Formula & Symmetry & Theory & Direction-averaged hole mass m$_h$ (harmonic mean) [mₑ] & Hill shear modulus [GPa] & E$_{Hill}$ [GPa] & Second-order elastic constant C$_{11}$ [GPa] & Second-order elastic constant C$_{12}$ [GPa] \\
\hline
GaNaSe$_2$ & I4/mcm & DFT-PBEsol & 0.583 & 14.94 & 38.71 & 41.25 & 30.03 \\